{"compound": "cubic V3Sn(100) on a bcc W(100) substrate", "method": "r2SCAN+rVV10", "work of separation W_sep [J m-2]": 5.63, "minimum interfacial distance [Å]": 2.57, "contact potential across the interface [eV]": -0.584}
{"compound": "film of tetragonal AlInP2(112) [zincblende (110)] on tetragonal ZnF2(100)", "method": "r2SCAN+rVV10 with HSE06 band edges", "valence band offset ΔE_v (positive if lower in ZnF2) [eV]": 4.58, "conduction band offset ΔE_c (positive if lower in ZnF2) [eV]": 0.609}
{"compound": "GaN/In0.25Al0.1875Ga0.5625N (substrate: GaN(10−10))", "method": "HSE06 with spin–orbit coupling", "conduction band offset ΔE_c (positive if lower in GaN) [eV]": -0.408, "computed band gap of GaN [eV]": 3.22}
{"compound": "P4/mbm Mo3B2(100) on Pa-3 MgSe2(110)", "method": "r2SCAN+rVV10", "remark": "this method failed a lab check: work of separation", "work of separation W_sep [J m-2]": 2.86}
{"compound": "bcc Na(110) on a cubic Ba3SnO(100) substrate, lattice match 2", "method": "r2SCAN+rVV10", "work of separation W_sep [J m-2]": 0.719, "minimum interfacial distance [Å]": 3.12, "contact potential across the interface [eV]": -0.0733}
{"compound": "cubic ScAl3(111) on a rhombohedral YOF(0001) substrate", "method": "r2SCAN+rVV10", "remark": "this method failed a lab check: work of separation", "work of separation W_sep [J m-2]": 0.441}
{"compound": "hexagonal LaCu2(10-11)/SnSe(010) (Cmcm) interface", "method": "r2SCAN+rVV10 with HSE06 band edges", "remark": "this method failed a lab check: a barrier's change between two metals on one substrate", "electron injection barrier [eV]": -0.174, "hole injection barrier [eV]": 0.664}
{"compound": "single-layer InSe/TiS2 interface", "method": "r2SCAN+rVV10", "work of adhesion W_adh for rigid separation [J m-2]": 0.235, "interfacial spacing [Å]": 3.35, "contact work function [eV]": 5.99, "vacuum level (VL) shift due to the added sheet [eV]": -0.208}
{"compound": "film of W3Ca on a-ZrO2", "method": "r²SCAN", "remark": "a learned potential made the glass; this method failed a lab check: effective work function on HfO₂", "metal gate effective work function [eV]": 3.55}
{"compound": "hexagonal SrPd5(10-10)/rhombohedral KHoS2(10-14) interface", "method": "r2SCAN+rVV10 with HSE06 band edges", "remark": "this method failed a lab check: a barrier's change between two metals on one substrate; 4f levels left out", "electron injection barrier [eV]": 1.59, "hole injection barrier [eV]": 1.59}
{"compound": "F-43m CdTe(110) on P-4m2 AlGaAs2(112) [zincblende (110)]", "method": "r2SCAN+rVV10 with HSE06 band edges", "valence band offset ΔE_v (positive if lower in AlGaAs2) [eV]": -0.193, "conduction band offset ΔE_c (positive if lower in AlGaAs2) [eV]": -0.651}
{"compound": "La2Ir2Si", "space_group": "C2/c, no. 15", "method": "r²SCAN", "bulk modulus B [GPa]": 110}
{"compound": "Pm-3m RbGeI3(110) on F-43m BP(110)", "method": "r2SCAN+rVV10 with HSE06 band edges", "valence band offset ΔE_v (positive if lower in BP) [eV]": 1.89, "conduction band offset ΔE_c (positive if lower in BP) [eV]": 0.302}
{"compound": "cubic GaSb(111)A on an antifluorite Li2O(111) substrate", "method": "r2SCAN+rVV10", "work of separation W_sep [J m-2]": 0.505, "minimum interfacial distance [Å]": 2.07, "interface dipole (ID) [eV]": 2.51}
{"compound": "Li4TaNb3O12", "space_group": "R3, no. 146", "method": "r²SCAN", "ε_misfit on 4H-SiC(0001) (best match with symmetry retained) [%]": 3.8, "smallest commensurate supercell area on 4H-SiC(0001) with strain ≤ 2% [Å²]": 156, "misfit strain for the best simple symmetry-preserving match to 4H-SiC(0001) [%]": 3.8, "in-plane strain for the closest simple match to a 4H-SiC(0001) substrate [%]": 3.8}
{"compound": "cubic SrTl(100) on an orthorhombic PtO2(110) substrate", "method": "r2SCAN+rVV10", "minimum interfacial distance [Å]": 2.29, "interface dipole (ID) [eV]": -4.61}
{"compound": "monoclinic Ga2O3(100) on a cubic ZnGa2O4(100) substrate", "method": "r2SCAN+rVV10", "work of separation W_sep [J m-2]": 1.25, "minimum interfacial distance [Å]": 1.85, "interface dipole (ID) [eV]": 0.476}
{"compound": "single-layer WSSe (Se side down)/Cu(100) interface", "method": "r2SCAN+rVV10", "work of adhesion W_adh for rigid separation [J m-2]": 0.836, "interfacial spacing [Å]": 2.48, "contact work function [eV]": 4.66, "vacuum level (VL) shift due to the added sheet [eV]": 0.196}
{"compound": "2D heterostructure WSeS/PdSe2", "method": "HSE06 with r2SCAN's spin-orbit shift", "computed band gap of PdSe2 [eV]": 2.25, "computed band gap of WSeS [eV]": 1.90}
{"compound": "hexagonal MoS2(0001) on a hexagonal MoTe2(0001) substrate, lattice match 2", "method": "r2SCAN+rVV10", "work of separation W_sep [J m-2]": 0.319, "minimum interfacial distance [Å]": 3.59, "interface dipole (ID) [eV]": 0.119}
{"compound": "film of cubic Ge(100) on cubic Si(100), lattice match 2", "method": "r2SCAN+rVV10 with HSE06 band edges", "valence band offset ΔE_v (positive if lower in Si) [eV]": 0.822, "conduction band offset ΔE_c (positive if lower in Si) [eV]": 0.377, "lab value": "the interface of Si with Ge: valence band offset = 0.4 eV (Ge's edge is the higher, inferred from common Al2O3 conduction band reference, not a direct heterojunction, internal photoemission), conduction band offset = 0.26 eV (in size, capacitance-voltage)"}
{"compound": "Fm-3m SrTe(100) on P3221 SiO2(10-11), fit 2", "method": "r2SCAN+rVV10 with HSE06 band edges", "valence band offset ΔE_v (positive if lower in SiO2) [eV]": 3.95, "conduction band offset ΔE_c (positive if lower in SiO2) [eV]": -1.72}
{"compound": "cubic BaSe(100) on a trigonal La2O3(0001) substrate", "method": "r2SCAN+rVV10", "work of separation W_sep [J m-2]": 0.643, "minimum interfacial distance [Å]": 2.64, "interface dipole (ID) [eV]": -0.237}
{"compound": "film of Nb3Ti on a-HfSiO4", "method": "r²SCAN", "remark": "a learned potential made the glass; this method failed a lab check: effective work function on HfO₂", "metal gate effective work function [eV]": 3.98}